With rev-vdW-DF2, we obtain for the reaction Ni(CH2CHCH2)* → Ni(CH2CCH2)* + H* on Ni-terminated δ-Ni2Si(100) (axes b < a < c) (remark: this method missed its lab check; the barrier may be too low, as DFT didn't follow the whole path) a forward activation barrier from the adsorbed reactant of 1.03 eV.